Calculated properties

r2SCAN predicts that the (110) surface of YTaO4 (I41md) (12.2 Å film) has an electron affinity of 3.23 eV. BEEF-vdW predicts that WSnS2Te2 (Cm) has a density of states within about 0.4 eV of the Fermi level of 0.423 states/eV per atom. PBEsol gives Cd2Li2KCsO4 (No. 8) a transverse speed of sound in a polycrystal of 1.811 km/s and an elastic Debye temperature of 239.8 K. rVV10 gives a neutral vacancy on the sulfur sublattice (V_S) (6-fold site) in ikunolite (Bi4S3) (No. 166) (Bi-rich case, periodic cell with 28 atoms) a formation energy of 1.50 eV. SevenNet-l3i5 (machine-learned potential) gives CsClF6 (No. 148) an elastic constant C44 of 6.48 GPa, a Poisson's ratio (Hill average) of 0.315, a longitudinal speed of sound in a polycrystal of 2.438 km/s, a transverse speed of sound in a polycrystal of 1.268 km/s and an elastic Debye temperature of 159.0 K. HSE06 predicts that substitutional selenium on the arsenic site (Se_As) (site 3 of 3) in Al5GaAs4Sb2 (No. 3) (25% Se doping) has a computed widest gap near the Fermi level of 1.131 eV and a computed gap between filled and empty levels of 0.000 eV. PBEsol gives a neutral Te vacancy (site 5 of 10) in HfVPd3Te10 (P1) (30-atom cell) a density of states within about 0.4 eV of the Fermi level of 0.520 states/eV per atom, a spin polarisation near the Fermi level of 10.59 %, a net spin moment of the cell of 1.21 μB and a largest spin moment on one atom of 0.863 μB. SCAN predicts that AlInSe3 (No. 9) (remark: doubtful: it includes the strain energy of another functional's geometry) has a formation energy of -0.80 eV per atom.